Calculations on α-dimagnesium tricarbide with first-order quasi-harmonic phonons in HSE06 (with r2SCAN's k-mesh correction) yield a volume at 300 K with vibrations by HSE06 of 12.71 Å³ per atom and a share of the positive part of the expansion at 300 K that modes with a negative Grüneisen parameter cancel, by HSE06 of 0.00 %.
Calculations on ZrSnO4 (Cmmm) with first-order quasi-harmonic phonons in HSE06 (with r2SCAN's k-mesh correction) yield a volume at 300 K with vibrations by HSE06 of 12.51 Å³ per atom and a share of the positive part of the expansion at 300 K that modes with a negative Grüneisen parameter cancel, by HSE06 of 17 %.